Simulation summary

Calculations on tetragonal Al1 Nb4 Si1 Sn2 (I4/mcm, no. 140) with DFT-r2SCAN yield a mean atomic volume of 17.8 A^3/atom.